Computed values

a parallel bilayer of MgCl2 in AbC CaB stacking, sites lettered from the bottom, anions in capitals
functional: HSE06-D3(BJ) on r2SCAN+rVV10 geometries
remark: not checked against measurements; sensitive to the layer spacing, which this method didn't relax
E − E(AbC AbC): 52.95 meV per unit cell

parallel bilayer CdCl2/SnSe2 with CdCl2 uppermost, stacked AbC CaB, stacking listed bottom to top, anions in uppercase, layers strained to a common in-plane lattice constant
functional: HSE06-D3(BJ) on r2SCAN+rVV10 geometries
remark: not checked against measurements; sensitive to the layer spacing, which this method didn't relax
E − E(AbC AbC): 86.79 meV per unit cell

a parallel bilayer of GeI2 midway between AbC AbC and AbC BcA stacking, sites lettered from the bottom, anions in capitals
functional: LDA
remark: not checked against measurements
E − E(AbC AbC): 21.31 meV per unit cell
interlayer distance between facing atomic planes: 3.373 Å

parallel AbC BcA-stacked bilayer ZnBr2 (CdI2-type), stacking written from the bottom layer up, anion sites capitalized
functional: r2SCAN+rVV10
remark: not checked against measurements
E − E(AbC AbC): 0.79 meV per unit cell